First-principles data

When aqueous [Mg(C5H7O2)(OH)(H2O)3] (octahedral, singlet, ligand bound by 2 carbonyl O; ligand, in any protonation state: acetylacetonate) is calculated with B3LYP-D4/C-PCM with no outer waters, the bond length r(O-H) at the H bearing the most positive charge is 0.970 Å, the zero-point energy correction is 512.2 kJ mol⁻¹ and the magnesium coordination number (CN) is 6.

We ran B3LYP-D4/C-PCM with no outer waters on [Cr(CH3N5)2(OH)2(H2O)2]⁺(aq) (octahedral, quartet, ligand bound by 2 ring N, protonated at ring N ×2; ligand, in any protonation state: 5-aminotetrazolate) and found that its bond length r(O-H) at the H bearing the most positive charge is 0.972 Å, its zero-point energy correction is 547.1 kJ mol⁻¹ and its chromium coordination number (CN) is 6.

When [Y(H3SiO4)(OH)(H2O)6]⁺(aq) (square antiprismatic, singlet, ligand bound by 1 O, protonated at O ×3; ligand, in any protonation state: silicate) is calculated with B3LYP-D4/C-PCM with no outer waters, the bond length r(O-H) at the H bearing the most positive charge is 0.971 Å, the zero-point energy correction is 534.9 kJ mol⁻¹ and the yttrium coordination number (CN) is 8.